transition state of the gas-phase ligand exchange Ni(CH2CHCH2)Cp + SiH2I2 → NiCpI + SiH2ICH2CHCH2, singlet path, step 1 of 2 by ωB97X-D3(BJ) -> unsigned imaginary frequency ν_i 115 cm-1, length of the additional Ni-Si bond between the two reactants 2.70 Å, Mayer bond order of the additional Ni–Si bond between the two reactants 0.24, Hirshfeld charge of the first reactant fragment -0.11 e
supported Fe_3 cluster on 1L PtSe2 (1T polytype), lowest flat-lying form by r2SCAN+rVV10 -> closest Fe···Fe contact within the cluster 2.32 Å, nearest-neighbor distance to a surface Se atom 2.40 Å, Bader charge transfer from the cluster to the support (positive when the cluster loses electrons) 1.43 e, cluster net spin magnetic moment from Hirshfeld analysis 9.0 Bohr magnetons, cluster–substrate binding energy excluding the relaxation of the detached cluster (positive = bound) 3.75 eV
non-crystalline In2O3, O atom (bonded to 3 In; 2.79 Å from the defect) at interstitial H (charge +1; as a hydroxyl; nearest metals In at 2.7 Å, In at 2.7 Å, In at 2.7 Å, In at 3.2 Å and In at 3.8 Å) by r2SCAN (remark: such values missed their lab check; a learned potential made the glass; the structure isn't a minimum in HSE06) -> C_Q(¹⁷O) 5.20 MHz, EFG asymmetry parameter η 0.24
SiH3CH3* → CH3* + SiH3* on F-precovered, Si-terminated TaSi2(10-12) (15.7 F/nm²), 1.53 nm² cell by rev-vdW-DF2 (remark: this method missed its lab check on clean surfaces' barriers; the layer has a lower arrangement that the search missed; the barrier may be too high, as the path starts above the reactants' lowest state; the surface itself rearranges; counts from the reactant's rearranged layer; the top may be too high, as its layer is in a higher form than the reactant's; the search may have missed a lower arrangement of the layer; may include a further rebuilding of the surface) -> saddle-point energy with respect to the gaseous reactant 1.32 eV
solid TiZr(C5H11NO2)3(C3H7O)2 (C5H11NO2 has SMILES CN(CC[O-])CC[O-], C3H7O has SMILES CCC[O-]), molecular crystal, space group C2/c, 4 formula units per primitive cell, an ordered model of a disordered crystal by r2SCAN+rVV10//rev-vdW-DF2 (remark: the same calculation in rev-vdW-DF2 missed its lab check on differences between like compounds) -> electronic energy change on sublimation (no vibrational terms) 186.7 kJ/mol, sublimation enthalpy at 298 K from the static energy with a −2RT correction 181.8 kJ/mol
CH3CNCH3(ads) → CH3CNCH2(ads) + H(ads) on Al/Cu-terminated θ-CuAl2(101) by harmonic transition-state theory on optB88-vdW//rev-vdW-DF2 (remark: the same calculation in rev-vdW-DF2 missed its lab check on barriers) -> log10 of the rate constant of the forward reaction in s⁻¹ at 200 °C 2.6, log10 of the rate constant of the forward reaction in s⁻¹ at 300 °C 4.3, log10 of the rate constant of the forward reaction in s⁻¹ at 400 °C 5.4, 300 °C reverse rate constant per site at unit coverages, log10(k/s⁻¹) 7.9
amorphous HfO2 with 6.7 OH per nm², surface Hf atom (bonded to 6 O, and to N of the adsorbate; 3.2 Å below the adsorbate-free surface's top heavy atom) beside intact adsorbed HNEtMe, coverage 0.84 per nm² by HSE06 ΔSCF on r2SCAN+rVV10 geometries (remark: its lab check passed, but had no case like this; one small patch, and a learned potential made the glass; its calibration, in a metal, may not carry over; less sure for a transition metal in a compound) -> Hf 4f7/2 core-level binding energy (CLBE, from the surface's pre-adsorption vacuum level, aligned to one measured peak) 20.73 eV
freestanding GeO2 thin film with (110) surfaces and 4 cation layers derived from the orthorhombic α-PbO2-type structure (Pbcn), indexed on a 4.3 × 5.3 × 4.8 Å cell, with 2 H2O taken up on each face per 33 Å² cell by one-shot HSE06 on r2SCAN+rVV10 orbitals and geometries (remark: not checked against measurements; sensitive to the arrangement of H; the k-mesh can miss a band edge) -> depth of the bulk conduction band minimum below the mean vacuum level of the two faces 4.67 eV
amorphous oxide of Ga and Zn in the atomic ratio 1:1, O atom (bonded to 2 Ga and 2 Zn at 1.85 to 2.18 Å), defect-free, quenched sample 6 by r2SCAN with semicore states (remark: such values missed their lab check; a learned potential made the glass) -> C_Q(¹⁷O) 2.32 MHz
reaction Si2H6* → 2 SiH3* on Si-terminated MnP-type RhSi(011) (axes b < a < c) precovered with 12.6 Si per nm², 1.58 nm² cell by RPBE//rev-vdW-DF2 (remark: the search may have missed a lower arrangement of the layer) -> reverse activation barrier from the separately adsorbed products 1.99 eV, saddle-point energy with respect to the gaseous reactant 1.22 eV
gas-phase dissociative electron attachment e⁻ + MgCpCl → MgCp + Cl⁻ by CCSD(T)//ωB97X-D3(BJ) (remark: not checked against measurements) -> 0 K thermochemical threshold energy 1.35 eV
surface obtained by adding 1.7 HBr units per nm² to clean Si(100) with p(2×2) dimer buckling, recoil ejection of H from the surface, kick along the outward normal to the H atom, which has 1 H-Si bond to the surface and lies 0.64 Å below the highest atom, 1.18 nm² cell at 0 K by r2SCAN (remark: Bader's method divides the host's own bonds unreliably) -> average Bader charge on the bonded Si neighbours prior to recoil 0.74 e
amorphous In-Ga oxide (In:Ga = 2:1), O atom (bonded to 2 In and 2 Ga; 2.58 Å from the defect) at an O vacancy (charge +2; the missing O was bonded to 2 In and 1 Ga; nearest metals Ga at 2.6 Å, In at 2.6 Å, In at 2.8 Å, In at 3.2 Å and In at 3.4 Å) by HSE06 on r2SCAN geometries (remark: such values missed their lab check; a learned potential made the glass; includes a lasting rearrangement of the glass; the sign means little, as η is near 1) -> C_Q(¹⁷O) -2.06 MHz
H_i near HfO2/Ga-terminated GaAs(001), 2.5 Å into the GaAs from interface 2, the lower cation-terminated (001) face of GaAs against HfO2, bonded to 1 As at charge +1, bonded to 1 Ga at charge -1 by HSE06 (remark: one site in one model; this method missed its lab check) -> isotropic As-75 hyperfine coupling constant of the atom with the largest spin density, charge state 0 90.2 MHz
amorphous In-Ga-Zn oxide (In:Ga:Zn = 3:2:1), O atom (bonded to 1 In and 2 Ga; 2.74 Å from the defect) at an O vacancy holding one H (charge +1; as H on metal; the missing O was bonded to 2 In and 2 Ga; nearest metals Ga at 1.8 Å, Ga at 2.1 Å, In at 2.5 Å, In at 2.6 Å and In at 3.6 Å) by HSE06 on r2SCAN geometries (remark: such values missed their lab check; a learned potential made the glass) -> C_Q(¹⁷O) 5.25 MHz
gaseous Ru(CO)3(NCMe), name: (acetonitrile)tricarbonylruthenium by ωB97M-V//ωB97X-D3(BJ) -> anion relaxation energy, E(rearranged minimum) − E(neutral geometry) -0.63 eV
clean W(110), O atom (bonded to S, and to W of the surface) of intact adsorbed MeSO3H, coverage 0.88 per nm² by RPBE ΔSCF on r2SCAN+rVV10 geometries (remark: its lab check passed, but had no case like this; at best metastable, as a reacted form is lower) -> BE(O 1s) relative to the Fermi edge with single-line experimental calibration 532.58 eV
oxygen vacancy near the Al2O3/GaN(0001) interface, 4.8 Å into the amorphous Al2O3 from interface 1, the Ga face, (0001), of GaN against Al2O3, total charge +2, reaction: H in the O vacancy + H on a nearby anion → the vacancy + H2 by HISS (remark: one path at one site in one model; not checked against measurements) -> activation barrier in the forward direction 1.30 eV, reverse activation energy 0.41 eV, E_FS − E_IS 0.89 eV
gaseous AlMeBr2, name: dibromo(methyl)aluminium by binary-encounter-Bethe (BEB) theory on G0W0 levels//ωB97X-D3(BJ) (remark: not checked against measurements) -> k_iz (Maxwellian, T_e = 2 eV) 3.8e-16 m³/s, k_iz (Maxwellian, T_e = 3 eV) 3.4e-15 m³/s, k_iz (Maxwellian, T_e = 5 eV) 2.3e-14 m³/s, k_iz (Maxwellian, T_e = 10 eV) 1.1e-13 m³/s
AlN(0001) terminated by NH2 on 75 % and NH3 on 25 % of the top-layer Al atoms, recoil ejection of Al(NH3) from the surface, kick along the outward normal to the group Al(NH3) as a whole, which has 3 Al-N bonds to the surface and whose Al lies 2.54 Å below the highest atom, 1.00 nm² cell at 0 K, one trajectory after a recoil of 23.66 eV, the departing fragment being the kicked atoms with any ligands that hung on them, less any that have broken away by r2SCAN molecular dynamics -> F_restore on the departing fragment, t = 44.68 fs 0.76 eV/Å, F_restore on the departing fragment, t = 52.27 fs 1.05 eV/Å, F_restore on the departing fragment, t = 60.22 fs 1.30 eV/Å, F_restore on the departing fragment, t = 88.57 fs 0.96 eV/Å, F_restore on the departing fragment, t = 105.07 fs 0.48 eV/Å
reaction Ti(CH3)2Cp2(g) + 2 SiHCl3(g) + 6 H2(g) → TiSi2(s) + 6 C2H4(g) + 6 HCl(g) by rev-vdW-DF2 (remark: this method missed its lab check, putting depositions too far uphill) -> electronic energy of reaction 5.43 eV, Gibbs free energy of reaction at 200 °C and 1 bar partial pressure of each gas 3.08 eV, Gibbs free energy of reaction at 300 °C and 1 bar partial pressure of each gas 2.50 eV, Gibbs free energy of reaction at 400 °C and 1 bar partial pressure of each gas 1.95 eV
clean Ag(111), ordered monolayer of the carboxylic acid C12H24O3 (R-COOH → RCOO* + ½ H2, R = 11-hydroxyundecyl), 3.97 molecules per nm², 2 per cell by r2SCAN+rVV10 on rev-vdW-DF2 geometries (remark: this kind of calculation missed its lab check; such changes were mostly too negative) -> work function shift ΔΦ on coating -0.45 eV
amorphous In-Ga-Zn oxide (In:Ga:Zn = 4:1:1), Ga atom (bonded to 4 O at 1.80 to 1.89 Å), defect-free, quenched sample 6 by r2SCAN with semicore states (remark: such values missed their lab check; a learned potential made the glass) -> quadrupole interaction constant C_Q of the ⁷¹Ga nucleus 23.6 MHz
Al2O3 on As-terminated In0.5Ga0.5As(001), As atom (bonded to 1 Al at 2.42 Å, 1 Ga at 2.45 Å and 1 In at 2.62 Å; 4.9 Å from the defect's centre; 0.7 Å into the In0.5Ga0.5As from the interface) at an O vacancy (charge 0; 1.0 Å into the amorphous Al2O3 from the interface) in a stack by HSE06 (remark: one small model of the interface; the alloy is an ordered stand-in; includes a wider rearrangement of the stack) -> IAO partial charge on As in the ground state -0.34 e